A (100) slab of Mg6AuZn (I4/mmm) (9.1 Å thick layer) was studied in PBEsol, where its electronic density of states near the Fermi level (within about 0.2 eV) equals 0.345 states/eV per atom.